Computed values

- beta-Si₃N₄, C on the N site next to Mg on the Si site, charge 0, spin 1/2, on the N site with 3 Si at a mean 1.73 Å, about C1 symmetry, nucleus: C with 1 N at 1.53 Å, 2 Si at 1.91 Å and 1 Mg at 2.27 Å, part of the defect and with the most spin: r2SCAN on HSE06 geometries net spin on the atom (in its Voronoi cell) 0.668 electrons
- monoclinic ZrO₂ in No. 14, Nb on the Zr site next to an O vacancy, charge -1, spin 1, on the O site with 4 Zr at a mean 2.21 Å, about C1 symmetry, nucleus: Nb with 6 O at 2.12 to 2.27 Å, part of the defect and with the most spin: DD-PBE0 on HSE06 geometries net spin on the atom (in its Voronoi cell) 1.442 electrons
- wurtzite AlN in No. 186, Be on the Al site next to Li on the Al site, charge -1, spin 1, about C1 symmetry, nucleus: Al with 4 N at 1.85 to 1.92 Å, 3.09 Å from the atom with the most spin: PBEsol on HSE06 geometries net spin on the atom (in its Voronoi cell) 0.001 electrons
- zircon-type HfSiO₄, F on the O site next to a Si-on-Hf antisite, charge 0, spin 1/2, about C1 symmetry, nucleus: F with 1 Si at 1.62 Å and 1 Hf at 2.43 Å, part of the defect, 2.78 Å from the atom with the most spin: PBEsol on HSE06 geometries net spin on the atom (in its Voronoi cell) 0.039 electrons
- m-HfO₂, Ba on the Hf site next to W on the Hf site, charge -1, spin 1/2, about C1 symmetry, nucleus: Hf with 7 O at 2.04 to 2.30 Å, 3.4 Å from the atom with the most spin: r2SCAN on HSE06 geometries net spin on the atom (in its Voronoi cell) 0.007 electrons
- α-Al₂O₃, Ag on the Al site, charge 0, spin 1, about C3 symmetry, nucleus: Ag with 6 O at 2.04 to 2.13 Å, part of the defect and with the most spin: r2SCAN on HSE06 geometries net spin on the atom (in its Voronoi cell) 0.809 electrons
- zinc-blende InP, P-on-In antisite next to Si on the In site, charge +2, spin 1/2, about Cs symmetry, nucleus: Si with 4 P at 2.28 to 2.30 Å, part of the defect, 2.28 Å from the atom with the most spin: HSE06 net spin on the atom (in its Voronoi cell) 0.046 electrons, net s spin on the atom (in its PAW sphere) 0.002 electrons, net p spin on the atom (in its PAW sphere) 0.006 electrons, net d spin on the atom (in its PAW sphere) 0.005 electrons
- diamond cubic Si in Fd-3m, Se on Si's site next to interstitial F, charge 0, spin 1/2, about Cs symmetry, nucleus: Si with 4 Si at 2.36 Å, 4.46 Å from the atom with the most spin, mean of 6 alike: HSE06 (remark: probably depends on the cell's size; sensitive to the k-mesh) net spin on the atom (in its Voronoi cell) 0.002 electrons, net s spin on the atom (in its PAW sphere) 0.002 electrons
- hexagonal La₂O₃, Co on the La site, charge +2, spin 3, about Cs symmetry, nucleus: La with 7 O at 2.32 to 2.69 Å, 5.98 Å from the atom with the most spin: HSE06 (remark: a lower, rearranged state exists) net spin on the atom (in its Voronoi cell) 0.013 electrons, net s spin on the atom (in its PAW sphere) 0.001 electrons, net p spin on the atom (in its PAW sphere) 0.011 electrons, net d spin on the atom (in its PAW sphere) -0.002 electrons, net f spin on the atom (in its PAW sphere) 0.003 electrons
- zircon-type ZrSiO₄, F on the O site next to La on the Zr site, charge +1, spin 1/2, about C1 symmetry, nucleus: La with 7 O at 2.25 to 2.46 Å and 1 F at 2.41 Å, part of the defect, 4.87 Å from the atom with the most spin: PBEsol on HSE06 geometries (remark: the defect's images may have set the spin's place) net spin on the atom (in its Voronoi cell) 0.006 electrons
- diamond-cubic Ge in Fd-3m, C on Ge's site next to S on Ge's site, at the measured lattice, charge +1, spin 1/2, about C3v symmetry, nucleus: Ge with 4 Ge at 2.44 to 2.50 Å, 3.9 Å from the atom with the most spin, mean of 6 alike: PBEsol on HSE06 geometries net spin on the atom (in its Voronoi cell) 0.009 electrons
- ZrHfO₄ in No. 7, Al on the Zr site next to F on the O site, polar orthorhombic phase, Hf and Zr in alternate (001) planes, charge -1, spin 1/2, on the O site with 1 Hf and 2 Zr at a mean 2.11 Å, about C1 symmetry, nucleus: Zr with 6 O at 2.08 to 2.44 Å and 1 F at 2.47 Å, with the most spin: PBEsol on HSE06 geometries net spin on the atom (in its Voronoi cell) 0.344 electrons